Formula  Space group  Theory  Density of states at the Fermi level [per eV per atom]
V12Zn3Ga  Pmmm  r2SCAN meta-GGA  1.00
ordered TiTa0.5Nb0.5  Cmcm, no. 63  r2SCAN meta-GGA  1.24
MgInSn  P2/m, no. 10  r2SCAN meta-GGA  0.43
U2Mn2C3  C2/m, no. 12  r2SCAN meta-GGA  0.66
NbRhPt2  P4/mmm, no. 123  r2SCAN meta-GGA  0.33
InSnSb  P63mc, no. 186  r²SCAN+rVV10  0.36
FeAuSb6  C2/m, no. 12  r²SCAN+rVV10  0.36
Co4Ga  P-1, no. 2  r2SCAN meta-GGA  0.69
AgPb2TeO6  R3, no. 146  r2SCAN meta-GGA  0.11
ScZrMo4  F-43m, no. 216  r2SCAN meta-GGA  0.73
Zr2Pd4Pt  C2/m  r2SCAN meta-GGA  0.34
Sc4Nb2C3Bi3  C2/c, no. 15  r2SCAN meta-GGA  0.44
RhPtCu2  C2/m, no. 12  r2SCAN meta-GGA  0.88
Y6Cu2C  P21/c, no. 14  r2SCAN meta-GGA  1.05
V6MnFe  I4/mmm, no. 139  r2SCAN meta-GGA  0.70
Sc4W2Ga3C3  C2/c, no. 15  r2SCAN meta-GGA  0.36